With GGA-PBEsol, we obtain for the Ca-Ir-Pb compound CaIrPb2 (#63) (under biaxial strain of -2% in the (001) plane) a calculated band gap of 0.00 eV.

With PBEsol+DMFT, we obtain for the W-Nb compound W3Nb (#63) a calculated band gap of 0.00 eV.

With LDA, we obtain for ZnNi5 (P-62m) a calculated band gap of 0.00 eV.

Calculations on As2B2P5Sb5 (#44) (same cell size and shape as In5B2P5As2) with HSE yield a calculated band gap of 0.00 eV.

Calculations on the Hf-Pd compound Hf5Pd (#65) (uniaxial strain ∥ [100]: -0.5%) with vdW-DF2 yield a calculated band gap of 0.00 eV.

With B3LYP, we obtain for Pb5SnS3Te3 (P3m1) (+2.4% uniaxial strain along [0001]) a calculated band gap of 1.16 eV.

Calculations on the niobium molybdenum selenide NbMoSe4 (#164) with r2SCAN-L yield a calculated band gap of 0.00 eV.

With r²SCAN, we obtain for AuSnBi (I4mm) a calculated band gap of 0.00 eV.